First-principles data

MACE-MPA-0 (machine-learned potential) predicts that Ti4MoPd (space group P4/mmm) has a lowest zone-centre optic mode frequency (negative when imaginary) of 86.04 cm⁻¹. PET-OMat-S (machine-learned potential) gives CoPt3 (space group R-3m) a lowest zone-centre optic mode frequency (negative when imaginary) of 52.40 cm⁻¹. SevenNet-l3i5 (machine-learned potential) predicts that NbMo2 (space group Cmcm) has a lowest zone-centre optic mode frequency (negative when imaginary) of 118.4 cm⁻¹. r2SCAN gives NbV2Al3 (space group C2/m) a lowest zone-centre optic mode frequency (negative when imaginary) of 177.2 cm⁻¹. BEEF-vdW gives BaMg3O4 (space group Cmmm) a lowest zone-centre optic mode frequency (negative when imaginary) of -125.0 cm⁻¹. rVV10 gives ZrSn2S4Se2 (space group P3m1) (+3% uniaxial strain along [11-20], other dimensions held) a lowest zone-centre optic mode frequency (negative when imaginary) of 19.57 cm⁻¹. PBEsol predicts that Mg3HgS4 (space group Cmmm) (+5.4% shear strain between [100] and [010]) has a lowest zone-centre optic mode frequency (negative when imaginary) of 14.06 cm⁻¹. PBEsol predicts that ZnHg7SSe7 (space group P3m1) has a lowest zone-centre optic mode frequency (negative when imaginary) of 13.67 cm⁻¹. PBEsol gives SnPbGe2 (space group Pmc21) (+0.8% biaxial strain in the (001) plane) a lowest zone-centre optic mode frequency (negative when imaginary) of 25.04 cm⁻¹. MACE-MPA-0 (machine-learned potential) predicts that Ti2NSb (space group R3m) has a lowest zone-centre optic mode frequency (negative when imaginary) of 102.2 cm⁻¹. GFN1-xTB (tight binding) predicts that In2AlP2As (space group P3m1) has a lowest zone-centre optic mode frequency (negative when imaginary) of 26.21 cm⁻¹. r2SCAN predicts that Cd2Zn3O5 (space group R3m) has a lowest zone-centre optic mode frequency (negative when imaginary) of 27.57 cm⁻¹. PBEsol predicts that Ti2VMoN4 (space group P-6m2) has a lowest zone-centre optic mode frequency (negative when imaginary) of 156.2 cm⁻¹, a basal-plane ρ_e-ph at 300 K of 33.16 μΩ cm, a 300 K lattice-scattering resistivity along c of 296.1 μΩ cm, a λ of 0.726 and an electron mean free path λ (300 K) of 2.695 nm. HSE06 gives RhPd3Zn4 (space group P4/mmm) a lowest zone-centre optic mode frequency (negative when imaginary) of 87.19 cm⁻¹. rVV10 gives RhScBr6 (space group C2) (on the lattice of RhAlBr6) a lowest zone-centre optic mode frequency (negative when imaginary) of 64.84 cm⁻¹. PET-OMat-S (machine-learned potential) gives CaLa2Zn (space group P4/mmm) (+1.6% biaxial strain in the (100) plane, other dimensions held) a lowest zone-centre optic mode frequency (negative when imaginary) of 69.64 cm⁻¹. SevenNet-0 (machine-learned potential) gives Cs3AgTe (space group P63/m) (-1% uniaxial strain along [0001]) a lowest zone-centre optic mode frequency (negative when imaginary) of 11.14 cm⁻¹. PBEsol predicts that MnAu2Ga (space group Fm-3m) (-1.2% uniaxial strain along [110]) has a lowest zone-centre optic mode frequency (negative when imaginary) of 78.67 cm⁻¹. PBEsol predicts that W3VSi2C6 (space group P3m1) (at 2.5 GPa) has a lowest zone-centre optic mode frequency (negative when imaginary) of 29.49 cm⁻¹. r2SCAN predicts that NiPtF6 (space group R-3) (-0.75% biaxial strain in the (10-10) plane) has a lowest zone-centre optic mode frequency (negative when imaginary) of 162.8 cm⁻¹. HSEsol predicts that Hf2Ti3Pt (space group R-3m) has a lowest zone-centre optic mode frequency (negative when imaginary) of 57.58 cm⁻¹. r2SCAN gives TiNb2 (space group Cmcm) a lowest zone-centre optic mode frequency (negative when imaginary) of 67.54 cm⁻¹. PBEsol predicts that Cd5S3Se2 (space group I-4m2) (+1% uniaxial strain along [001]) has a lowest zone-centre optic mode frequency (negative when imaginary) of 35.36 cm⁻¹. PBEsol gives Mg2Hg4S3Se3 (space group P2/m) a lowest zone-centre optic mode frequency (negative when imaginary) of -96.74 cm⁻¹.